Computed values

At the HISS level, La$_{3}$HfSc$_{2}$Ga$_{6}$ in Cmmm (remark: doubtful: the cell and its end members may not have kept one structure) shows a ΔH$_{mix}$ relative to LaScGa$_{2}$ (P4/mmm) and LaHfGa$_{2}$ (P4/mmm) of -2.311 meV/atom.